DFT results

[DFT (LDA)] Rb2LaBiTe2S2 in P2/m (remark: doubtful: it includes the strain energy of another functional's geometry): formation energy referenced to the P2/m phases of Rb2LaBiTe4 and Rb2LaBiS4 = 40.84 meV atom⁻¹